First-principles data

At the r²SCAN level, Pa2OsIr [Amm2] shows a density of 16.44 g/cm³, an energy relative to the most stable decomposition products of -11 meV atom⁻¹, a cohesive energy per atom of 7.74 eV per atom and a DOS at E_F of 0.76 per eV per atom.
At the r²SCAN level, V4BeSiSb2 [I4/mcm] shows a density of 6.45 g/cm³, a cohesive energy per atom of 4.22 eV per atom and a DOS at E_F of 0.35 per eV per atom.
At the r2SCAN+rVV10 level, NiMgTl2Cl6 [P4/mmm, no. 123] shows a density of 5.09 g/cm³, an energy relative to the most stable decomposition products of 27 meV atom⁻¹ and a cohesive energy per atom of 3.42 eV per atom.
According to r2SCAN+U, ZnCoPO5H [P-1, no. 2] has a density of 3.70 g/cm³ and an energy relative to the most stable decomposition products of -7 meV atom⁻¹.
At the r2SCAN+U+rVV10 level, TlFeF4 [P4/mbm] shows a density of 6.21 g/cm³ and an energy relative to the most stable decomposition products of 15 meV atom⁻¹.
At the r²SCAN level, ordered Cs0.75Rb0.25I [Im-3m, no. 229] shows a density of 4.31 g/cm³, an energy relative to the most stable decomposition products of 12 meV atom⁻¹ and a cohesive energy per atom of 2.73 eV per atom.
At the r²SCAN level, Ta3W2 [I4/mmm] shows a density of 17.71 g/cm³, an energy relative to the most stable decomposition products of 4 meV atom⁻¹ and a DOS at E_F of 0.87 per eV per atom.
At the BEEF-vdW level, LaRu2As2 [I4/mmm] shows a density of 8.41 g/cm³ and a DOS at E_F of 0.53 per eV per atom.
According to r²SCAN, MoCoP [P-62m] has a density of 8.60 g/cm³, a cohesive energy per atom of 5.13 eV per atom and a DOS at E_F of 0.514 per eV per atom.
At the r2SCAN+rVV10 level, Th2SiTe2 [R-3m] shows a density of 7.22 g/cm³ and a cohesive energy per atom of 5.55 eV per atom.
According to r2SCAN+U+rVV10, CoB2O3F2 [Cm, no. 8] has a density of 3.58 g/cm³ and an energy relative to the most stable decomposition products of 11 meV atom⁻¹.
According to r²SCAN, IrNi3Th4 [Pmc21, no. 26] has a density of 12.16 g/cm³, an energy relative to the most stable decomposition products of 11 meV atom⁻¹, a cohesive energy per atom of 6.17 eV per atom and a DOS at E_F of 0.78 per eV per atom.
According to r2SCAN+rVV10, Li4B12H12Cl2 [R-3, no. 148] has a density of 1.26 g/cm³ and a cohesive energy per atom of 4.31 eV per atom.
At the r²SCAN level, Li4Mo5O10 [P-1] shows a density of 5.95 g/cm³, an energy relative to the most stable decomposition products of 49 meV atom⁻¹ and a cohesive energy per atom of 5.37 eV per atom.
According to GGA-PBEsol, NiTi2P2 [P21/m, no. 11] has a density of 5.30 g/cm³ and a DOS at E_F of 0.36 per eV per atom.
At the r2SCAN+U level, Li4MnFe3O8 [P-1] shows a density of 4.34 g/cm³ and an energy relative to the most stable decomposition products of 27 meV atom⁻¹.